First-principles data

- F/AlN(0001) at θ = 0.75 F per surface Al, Cl atom (bonded to Si) of intact adsorbed SiCl4, coverage = 1.00/nm2: r²SCAN+rVV10 (remark: the slab has an unscreened polarization field; at best metastable, as a reacted form is lower; a bond of the surface opens) bond distance R(Cl–Si) 1.98 angstrom, vertical distance above the highest heavy atom of the adsorbate-free surface 2.8 angstrom